Computed values

compound, symmetry, case, functional, remark, semilocal ionisation energy [eV], semilocal electron affinity [eV]
Li2CdSiSe4 (010), No. 31, "atoms: as cut, against: water", r2SCAN+rVV10, -, 5.46, 2.85
CuCl2 (010), No. 36, -, r2SCAN+rVV10, -, 7.27, 6.38
BiMoO4Cl (010), No. 29, -, r2SCAN+rVV10, -, 8.28, 5.85
ordered Ga0.5Al1.5O3 (100), No. 12, -, r2SCAN meta-GGA, -, 7.02, 2.49
SrPtO3 (010), No. 61, -, r2SCAN meta-GGA, -, 4.05, 1.75
Zn2SiO4, I-42d, (110) surface, r2SCAN+rVV10, about 1.3 eV less on a face of like energy, 8.12, 4.74
Y2MgGeO6, P21/c, "(010) surface, against: GaAs", r2SCAN meta-GGA, -, 7.04, 1.29
TiSnMoO7, P21/m, (001) surface, r2SCAN+rVV10, -, 8.94, 6.80
RbBa2O(PO4), No. 140, (112) facet, r2SCAN meta-GGA, about 0.4 eV more on a face of like energy, 2.27, -1.09
GaAsO4 (101), No. 13, atoms: as cut, r2SCAN+rVV10, -, 8.85, 4.86
HgZn4SeS4, I-4, (132) surface, r2SCAN+rVV10, -, 6.16, 4.42
TlIn4O5(OH)Cl4 (010), No. 36, -, r2SCAN+rVV10, -, 7.70, 6.27
NiTcAsO7, P-3, (0001) surface, r2SCAN+U+rVV10, -, 8.99, 5.75
ordered Sr0.5Ca0.5O2 (100), No. 5, -, r2SCAN meta-GGA, -, 5.07, 1.37
PbTiO4 (100), No. 29, -, r2SCAN+rVV10, -, 7.66, 6.03
ordered SiSe1.5S0.5 (101), No. 5, -, r2SCAN+rVV10, about 0.7 eV less on a face of like energy, 7.01, 4.22